Computed values

| formula | symmetry | case | functional | result |
|---|---|---|---|---|
| monoclinic AlMnCa2O5 | Cm, #8 | Si(Al), substitution level 1/4 | r²SCAN+rVV10 | electronic DOS in a window of about ±0.4 eV centered on the Fermi energy 0.034 states/eV per atom; spin polarisation near the Fermi level 99.82 %; total spin moment per cell 17 Bohr magnetons; largest on-site spin moment 3.608 Bohr magnetons |
| AlB2-type titanium diboride | - | Ir(Ti), substitution level 1/8 | r²SCAN+SOC | electronic DOS in a window of about ±0.4 eV centered on the Fermi energy 0.223 states/eV per atom |